Computed values

Rh2O3(II)-type Fe₂O₃ by r2SCAN+U -> B0 215 GPa [lab value: Fe2O3 (haematite, R-3c): bulk modulus = 222 GPa (298 K, with K' = 4.53)]